Computed values

Br on O's site in HfO2 (Pca21) (on the 4a site with 3 Hf + 1 O neighbours at a mean 2.21 Å) was studied in HSE06 (remark: this charge state isn't settled), where its r_min(Br–Hf), charge state q = +1 equals 2.43 angstrom, its Br dopant offset from the lattice site at q = +1 equals 0.34 angstrom, its r_min(Br–Hf), charge state q = -1 equals 2.46 angstrom, its Br dopant offset from the lattice site at q = -1 equals 0.32 angstrom, its r_min(Br–Hf), charge state q = -2 equals 2.48 angstrom and its Br dopant offset from the lattice site at q = -2 equals 0.30 angstrom.